{"formula": "orthorhombic intermetallic AcZr₅Ga₃", "sg": "Immm", "xc": "DFT (r2SCAN)", "cell volume per atom [Å³ per atom]": 22.8}
{"formula": "monoclinic Ir1 O5 Sb2", "sg": "P2₁/c", "xc": "r2SCAN+rVV10", "remark": "the magnetic order is undecided", "maximum local magnetic moment [Bohr magnetons]": 0.18, "μ_0M_s [T]": 0.02, "magnitude of the spin polarisation P at the Fermi energy [%]": 28, "energy of the lowest non-ferromagnetic order relative to the ferromagnetic state [meV per magnetic atom]": 0.0}
{"formula": "monoclinic Ti₃Ag₂Ge₃ (titanium silver germanide)", "sg": "C2/m", "case": "without spin polarization", "xc": "DFT (r2SCAN)", "enthalpy of formation [eV per atom]": -0.41}
{"formula": "trigonal intermetallic Nb₂In", "sg": "P-3m1", "xc": "DFT (r2SCAN)", "cell volume per atom [Å³ per atom]": 19.1}
{"formula": "monoclinic Ti₂WO₆ (titanium tungsten oxide)", "sg": "P2₁/c", "xc": "r2SCAN+U", "magnetic moment [μB per atom]": 0.00}
{"formula": "rhombohedral Ba₇Gd₆NiTe₁₂ (barium gadolinium nickel telluride)", "sg": "R-3", "xc": "DFT (r2SCAN)", "spin-spiral energy gain over the lowest collinear state [meV per magnetic atom]": 0.0, "magnitude of the spin-spiral wave vector q [° per nm]": 0, "angular deviation δθ from collinearity for the nearest twisted spin pair in the magnetic spiral [°]": 0.00}
{"formula": "NiBe2", "sg": "P-3m1", "xc": "DFT-PBEsol", "bulk modulus B0 [GPa]": 174}
{"formula": "trigonal intermetallic LiMnOs₃", "sg": "P-3m1", "xc": "DFT (r2SCAN)", "cell volume per atom [Å³ per atom]": 14.6}